Calculated properties

When ScAl3N4 [P3m1] is calculated with GW (G0W0@LDA), the calculated band gap is 4.42 eV.